Calculated properties

At the PBEsol level, a neutral vacant Rb site (Va_Rb) in RbO8 (space group #12) (36-atom cell) shows a maximum host-atom displacement Δr_max of 0.252 Å.
According to HSE06, the (010) surface of La2AgCu (space group Pmn21) (15.0 Å film) has an electronic density of states near the Fermi level (within about 0.2 eV) of 0.661 states/eV per atom.
According to PBEsol, a (110) surface slab of MgScGa (about 9 Å thick, with Y for the outermost Sc) has a mean nearest-neighbour distance of 2.745 Å, a thickness between the outermost atoms of 7.191 Å and a substituent–host NN distance in the slab of 2.842 Å.
At the r²SCAN level, TbGa2 (space group #191) shows a calculated bandgap energy of 0.0 eV.
According to r²SCAN, a (001) surface slab of ScHfAg (about 12 Å thick ({001} on the underlying tetragonal axes)) has an E_vac − EF of 3.8 eV.
At the PBEsol level, Ca2Co3O5 (space group #65) shows a net magnetic moment μ of 0.5 μB per atom.
According to r²SCAN, HfTa2Te6 (space group #12) has an electronic density of states near the Fermi level (within about 0.2 eV) of 0.534 states/eV per atom.
At the optB88-vdW level, a MoCo3(1 0 0) slab (space group #59) (8.0 Å film) shows a net magnetic moment μ of 0.4 μB per atom.
At the HSE06 level, a neutral vacant P site (Va_P) (site 1 of 2) in ordered Rb0.5Na0.5MgP (space group #99) (24-atom cell) (remark: doubtful) shows a calculated largest eigenvalue gap in the neighborhood of the Fermi level of 0.758 eV, a cell spin magnetic moment of 0.500 μB and a largest on-site spin moment of 0.008 μB.
At the HSE06 level, a Sb dopant on a P site (Sb_P) in Rb2K2HgP2 (space group #166) (1 in 8) (remark: doubtful: it includes the strain energy of another functional's geometry) shows a substitution energy E_sub of -0.3 eV.
According to optB88-vdW, ordered Rb0.5K0.5NaSe (space group #99) has an effective mass of electrons of 0.24 m₀.
At the SevenNet-l3i5 (machine-learned potential) level, a P dopant on an As site (P_As) in Sc2Pt8As (space group #123) (1 in 4) shows a substitution energy E_sub of -0.7 eV.